First-principles data

| Compound | Case | Functional | Remark | Monolayer formation energy per molecule from the uncoated substrate and the vapor (negative values favorable) [eV] |
|---|---|---|---|---|
| pristine (111) facet of Cu | ordered monolayer of the alkyne C8H6 (R-C≡CH → RCC* + ½ H2, R = phenyl), 3.64 × 10¹⁴ molecules/cm², 1 per cell | optB88-vdW on rev-vdW-DF2 geometries | not checked against measurements | -1.11 |